RPA@PBEsol run on GaNiMnV (space group No. 216) (remark: doubtful: it includes the strain energy of another functional's geometry) finished: energy of mixing ΔE_mix (reference states: VMn₂Ga and VNi₂Ga, both in space group Fm3̄m) = 19.79 meV per atom